DFT results

Q: What does r²SCAN give for SrLa2C in P-3m1, no. 164?
A: The cohesive energy is 4.42 eV/atom, the states at Fermi level is 0.91 per eV per atom, the unenhanced Sommerfeld coefficient is 8.60 mJ/(mol K²) and the density is 4.60 g/cm³.